Simulation summary

delafossite PdCoO2 (11-20) in R-3m, 7.2 Å thick
functional: DFT-PBE
⟨dNN⟩: 1.901 angstrom
vertical distance between the film's topmost and bottommost nuclei: 5.684 angstrom
shortest interatomic distance: 1.849 angstrom

Cu2NI (100) in C2, 7.0 Å thick
functional: DFT-PBEsol
⟨dNN⟩: 1.966 angstrom
vertical distance between the film's topmost and bottommost nuclei: 6.379 angstrom
shortest interatomic distance: 1.775 angstrom

In2O2ClBr in Pmm2, sheet, 2 layers
functional: PBE+D3(BJ)
⟨dNN⟩: 2.302 angstrom
vertical distance between the top and bottom atoms: 14.23 angstrom
mean spacing of neighbouring layers: 8.419 angstrom

NbMo5 intermetallic in Cmmm, (010) slab, 8.9 Å thick
functional: DFT-PBEsol
⟨dNN⟩: 2.660 angstrom
vertical distance between the film's topmost and bottommost nuclei: 6.822 angstrom
shortest interatomic distance: 2.639 angstrom

GeGa2Te4 in R3m, 2D sheet, thickness 1 layer
functional: rVV10
⟨dNN⟩: 2.829 angstrom
vertical distance between the top and bottom atoms: 10.48 angstrom
unit-cell parameter a: 4.115 angstrom

Ru2Ni2Cu in C2/m, (001) surface, 5.4 Å film
functional: DFT-PBEsol
⟨dNN⟩: 2.479 angstrom
vertical distance between the film's topmost and bottommost nuclei: 4.124 angstrom
shortest interatomic distance: 2.478 angstrom

Pt2B in P63/mmc, (10-10) surface, 10.2 Å film
functional: DFT-PBE
remark: doubtful: the cells may differ in a second way, such as a distortion that only some of them made, so their differences needn't come from the stated change
⟨dNN⟩: 2.150 angstrom
vertical distance between the film's topmost and bottommost nuclei: 9.423 angstrom
shortest interatomic distance: 2.089 angstrom

As3SbSe3Te3, 2D sheet
functional: DFT-PBEsol
⟨dNN⟩: 2.683 angstrom
vertical distance between the top and bottom atoms: 6.993 angstrom
unit-cell parameter a: 3.929 angstrom
lattice parameter b: 6.844 angstrom
mean interatomic distance between arsenic and its 6 nearest neighbouring atoms: 2.825 angstrom